DFT results

Compound; Symmetry; Case; Method; Remark; Result
(010) PdNiSi surface; Amm2, orthorhombic; film 16.9 angstroms in thickness; r²SCAN; -; density of states within about 0.2 eV of the Fermi energy 0.297 states/eV per atom
(010) In2AlN3 surface; Imm2, orthorhombic; film 5.1 angstroms in thickness; revTPSS; doubtful: it includes the strain energy of another functional's geometry; surface energy 1.7 J/m^2
C15 SrPd2; -; Co_Pd center, 1 out of 16; MACE-MPA-0 (machine-learned potential); -; substitutional energy 1.3 eV
(010) ZrGa2 surface; Cmmm, orthorhombic; film 19.5 angstroms in thickness; DFT-LDA; -; vacuum work function 4.2 eV
In3PAs2; Imm2, orthorhombic; neutral v_In center (next to 3 As and 1 P), supercell size: 30 atoms, reference: pure elements; r²SCAN; -; E_f 4.2 eV
(100) epsilon-Au3In surface; -; film 4.7 angstroms in thickness; GGA-PBEsol; -; surface energy 0.8 J/m^2
Al6SbAs4P; Cm, monoclinic; -; GFN1-xTB (tight binding); -; "polycrystalline shear wave velocity 2.685 km s⁻¹; Debye temperature from elastic wave velocities 319.2 K"
Cs4Ag2SbBi; Amm2, orthorhombic; -; PET-MAD-S 1.6 (machine-learned potential); -; mean atomic volume 43 Å³/atom
(0001) NaMo3Se3 surface; P6_3/m, hexagonal; film 6.7 angstroms in thickness; MACE-MPA-0+D3(BJ) (machine-learned potential); -; surface energy 1.2 J/m^2
spinel CdAl2O4; -; neutral H_i center, simulation box of 28 atoms; GGA-PBE; -; "theoretical largest gap near EF 2.457 eV; theoretical electronic gap between occupied and empty levels 0.000 eV"
(100) ordered PdGe0.5Si0.5 surface; Pmma, orthorhombic; film 7.3 angstroms in thickness; GGA-PBEsol; doubtful: it includes the strain energy of another functional's geometry; surface energy 1.0 J/m^2
Ti2TaVSi4; Pmm2, orthorhombic; Nb_V center, 1 out of 4; GGA-PBEsol; -; density of states within about 0.4 eV of the Fermi energy 0.566 states/eV per atom